Computed values

[HSE06] AlPTeSe3 (space group P1, no. 1) (remark: doubtful: it includes the strain energy of another functional's geometry): formation energy per atom = -0.38 eV per atom